Ta3Zr3Sn2 intermetallic [Pmm2] by PBE (remark: doubtful: it includes the strain energy of another functional's geometry) -> formation energy from the elements -0.11 eV atom⁻¹
Hg2MnReO6 [Fm-3m] by PBE (remark: not the ground state) -> formation energy from the elements -0.92 eV atom⁻¹
yttrium platinum silicide YPt2Si2 [P4/nmm] by rev-vdW-DF2 (remark: doubtful: it includes the strain energy of another functional's geometry) -> formation energy from the elements -1.09 eV atom⁻¹
magnesium zinc sulfide MgZn4S5 [Imm2] by PET-OMat-S (machine-learned potential) -> formation energy from the elements -0.93 eV atom⁻¹
TiNb2MoN4 [P-6m2] by PET-MAD-S 1.6 (machine-learned potential) -> formation energy from the elements -1.15 eV atom⁻¹
Sn4S5TeSe2 [Cm] by r²SCAN -> formation energy from the elements -0.42 eV atom⁻¹
Sc3SN2 [Immm] by PBEsol -> formation energy from the elements -2.02 eV atom⁻¹
cesium rubidium bismuth fluoride CsRbBi2F8 [P2/m] by PBEsol -> formation energy from the elements -2.56 eV atom⁻¹
BST50 [I4mm] by r²SCAN (remark: doubtful: it includes the strain energy of another functional's geometry) -> formation energy from the elements -3.39 eV atom⁻¹
CoAl2 intermetallic [I4/mmm] by r²SCAN -> formation energy from the elements -0.37 eV atom⁻¹
tungsten titanium carbide WTi3C4 [R-3m] by PBE (remark: doubtful: it includes the strain energy of another functional's geometry) -> formation energy from the elements -0.72 eV atom⁻¹
CoNiGeSi [Pmn2_1] by PET-OMat-S (machine-learned potential) -> formation energy from the elements -0.37 eV atom⁻¹
La4Hf3ZrO14 [R-3m] by r²SCAN -> formation energy from the elements -3.84 eV atom⁻¹
β-indium monoselenide, two-dimensional crystal, 1L by PBEsol+D3 -> formation energy from the elements -0.44 eV atom⁻¹
Cd3Zn5S5Se3 [Cm] by PBE+D3(BJ) (remark: doubtful: it includes the strain energy of another functional's geometry) -> formation energy from the elements -0.70 eV atom⁻¹
Cd4Hg4Te7Se [P3m1] by PBEsol -> formation energy from the elements -0.26 eV atom⁻¹